First-principles data

Hg6SeTe5 [P3m1, No. 156] (+3.6% [1-100]/[0001] shear strain) was studied in DFT-PBEsol, where its mean distance to the nearest neighbour equals 2.779 Å, its shortest distance from Hg to its first shell of neighbours equals 2.667 Å and its longest distance from Hg to its first shell of neighbours equals 2.835 Å.
Experiment gives KNiF3 (Pm-3m) a band gap of 6.2 eV (cubic perovskite, approximate value). cubic perovskite potassium nickel trifluoride was studied in PBE+U, where its theoretical band gap equals 5.74 eV.
Within PET-MAD-S 1.6+D3(BJ) (machine-learned potential), AlB5N5P [Cm, No. 8] is found to have a lowest optical phonon at the zone centre (negative if imaginary) of 38.98 cm⁻¹.
Within PET-OMat-S (machine-learned potential), Sm2YCdZn4 intermetallic [R-3m, No. 166] is found to have a lowest optical phonon at the zone centre (negative if imaginary) of 62.41 cm⁻¹.
calcium titanium sulfide [P4mm, No. 99] was studied in DFT-PBEsol (remark: doubtful: it relaxed to a cell whose proportions differ from the given one's by over 8%), where its formation energy equals -1.50 eV/atom.
cubic zirconium nitride (ε_biax = +3% in the (110) plane) was studied in DFT-PBEsol (remark: without LO-TO splitting), where its highest zone-center phonon equals 486 cm-1.
Within PBE+U, Li2MnVO5 [P4/nmm] is found to have a magnetic moment of 0.44 μB/atom.
Within DFT-PBEsol, SnGe3 [P-3m1] (+1.5% biaxial strain in the (0001) plane) is found to have a strain normal to the (0001) plane of -0.625 %.
HfZrGe2O8 [P2, No. 3] (ε_biax = -1% in the (100) plane) was studied in GLLB-SC, where its theoretical smallest direct gap equals 6.353 eV.
the zirconium hafnium silicide ZrHf3Si4 [Pm, No. 6] ((001) plane strained biaxially by +2.4%, remaining dimensions unchanged) was studied in DFT-PBEsol, where its density of states within about 0.2 eV of the Fermi level equals 0.244 states/eV per atom.
Nb2Si3C5 [P3m1, No. 156] was studied in MACE-MPA-0 (machine-learned potential), where its volume equals 12.0 Å³/atom.
Within DFT-r2SCAN, Ga3Al3As5Sb [P3m1, No. 156] (ε_biax = -1% in the (0001) plane) (remark: without LO-TO splitting) is found to have a highest zone-center phonon of 384 cm-1.
Within DFT-PBEsol, SnSiN2O [Cc, No. 9] is found to have a volume of 14.9 Å³/atom.
Within DFT (LDA), a 2D sheet of titanium dibromide (in the ZrBr2 lattice) (remark: doubtful: the gap is so narrow that the bands may be inverted) is found to have a hole mass (harmonic mean over directions) of 1.664 m_e.
Within DFT-r2SCAN, HfSSe [P3m1, No. 156] (P3m1 ordering, 50% unlike pairs) (remark: doubtful: it includes the strain energy of another functional's geometry) is found to have an energy relative to the P3m1 order with 38% unlike pairs of -2.475 meV/atom.
CoNi2Cu intermetallic [R3m, No. 160] was studied in PET-OMat-S (machine-learned potential), where its shear modulus (Hill average) equals 82.23 GPa, its Young's modulus (Hill average) equals 215.2 GPa, its elastic constant C11 equals 331.4 GPa, its elastic constant C12 equals 133.5 GPa, its elastic constant C13 equals 104.5 GPa and its elastic constant C33 equals 339.8 GPa.